Simulation summary

1. HgPSe3 (space group C2/c): PBE energy of formation -0.14 eV/atom
2. ThBe2Ge2 (space group P4/nmm): r²SCAN energy of formation -0.30 eV/atom
3. Cs2CuAuO2 (space group Fmmm): r²SCAN energy of formation -1.01 eV/atom
4. Na2ZnTiO4 (sodium zinc titanium oxide) (space group Pc): r²SCAN energy of formation -2.39 eV/atom